First-principles data

We ran LAK on r2SCAN geometries on an O atom (neighbours Zn at 1.93 Å (which has 4 O), In at 2.02 Å (4 O), In at 2.19 Å (5 O); 3.36 Å from the defect) at an O vacancy (charge +1; the missing O was bonded to 2 In and 1 Ga; nearest metals Ga at 1.8 Å, In at 2.1 Å, Zn at 3.3 Å, In at 3.5 Å and In at 3.7 Å) in amorphous InGaZnO4 of low density (4.75 g/cm³) (remark: a learned potential made the glass; this form is never the stable one in HSE06) and found that its net s spin on the atom (in its PAW sphere) is 0.003 electrons and its net p spin on the atom (in its PAW sphere) is 0.063 electrons.